Calculated properties

## orthorhombic Ge3La3Pd [Imm2, No. 44]
r²SCAN results
density of states within about 0.4 eV of the Fermi level: 0.676 states/eV per atom

## Pd5CuSn2 [Pbam], neutral N interstitial, 32-atom cell
r2SCAN+D3(BJ)-ATM results
density of states within about 0.4 eV of the Fermi level: 0.339 states/eV per atom

## tetragonal Al5Ca2Ga2 [P4/mmm, No. 123]
HSE results
density of states within about 0.4 eV of the Fermi level: 0.274 states/eV per atom

## tetragonal Se4Ti5 [I4/m, No. 87], Zr dopant on a Ti site (ZrTi) (7-fold site), 1-in-15 replacement
GGA-PBEsol results
density of states within about 0.4 eV of the Fermi level: 0.740 states/eV per atom